According to r2SCAN, an isolated [100] wire in vacuum, 0.83 nm in diameter, of Rh (space group Fm-3m) (15 atoms per unit cell) (remark: magnetic here, unlike the bulk, perhaps spuriously; functionals differ widely on its moments; a lower magnetic state may have been missed) has a maximum atomic magnetic moment of 1.14 μB, a lowest signed atom-resolved magnetic moment (positive along the largest moment) of 0.77 μB and a net magnetic moment per 15-atom cell (sum of atomic moments) of 15.13 μB.
According to RPBE on rescaled r2SCAN geometries, a free-standing 0.57 nm diameter [001] nanowire of NiSi (space group Pnma) (12 atoms per repeat, as Ni6Si6) (remark: partly reconstructed from the ideal cut; functionals differ widely on its moments; its moments gain little, and may vanish with more k-points) has a maximum atomic magnetic moment of 0.07 μB, a lowest signed atom-resolved magnetic moment (positive along the largest moment) of 0.00 μB and a net magnetic moment per 12-atom cell (sum of atomic moments) of 0.41 μB.
According to RPBE on rescaled r2SCAN geometries, an isolated 0.66 nm thick (100) slab of Nb (space group Im-3m) (4 ML thick) (remark: functionals differ widely on its moments) has a maximum atomic magnetic moment of 0.44 μB, a lowest signed atom-resolved magnetic moment (positive along the largest moment) of -0.01 μB and a net magnetic moment per 4-atom cell (sum of atomic moments) of 0.86 μB.
At the r2SCAN level, brittle cleavage parallel to the (111) crystallographic plane of NaCl (space group Fm-3m) (interlayer spacing 1.62 Å at the cut, Na termination on one face and Cl on the other) (remark: may depend on the slab's thickness) shows a largest site magnetic moment with the two halves moved rigidly far apart of 0.22 μB.
According to r2SCAN, brittle cleavage parallel to the (211) crystallographic plane of NbC (space group Fm-3m) (a cut that shares one atomic plane's atoms between the two sides, with C outermost on one side and Nb on the other) (remark: r2SCAN probably overstates the clean faces' magnetism; this cut was chosen for its relaxed work, and a flat one may break fewer bonds) has a maximum local magnetic moment at a rigid opening of 3.6 Å of 0.28 μB and a largest site magnetic moment with the two halves moved rigidly far apart of 0.36 μB.
According to PBEsol, an isolated [100] wire in vacuum, 1.74 nm in diameter, of CoAl (space group Pm-3m) (60-atom Al30Co30 repeat unit) has a maximum atomic magnetic moment of 1.32 μB, a lowest signed atom-resolved magnetic moment (positive along the largest moment) of -1.32 μB and a net magnetic moment per 60-atom cell (sum of atomic moments) of 0.00 μB.
At the RPBE on rescaled r2SCAN geometries level, a free-standing 0.21 nm thick (0001) film of VSi2 (space group P6222) (1 atomic layer) shows a maximum atomic magnetic moment of 2.54 μB, a lowest signed atom-resolved magnetic moment (positive along the largest moment) of -0.01 μB and a net magnetic moment per 3-atom cell (sum of atomic moments) of 2.52 μB.
According to PBEsol on rescaled r2SCAN geometries, a free-standing 0.65 nm thick (112) film of TaP (space group I41md) (6 atomic layers, unlike faces with the top one Ta-terminated) (remark: functionals differ widely on its moments) has a maximum atomic magnetic moment of 0.00 μB.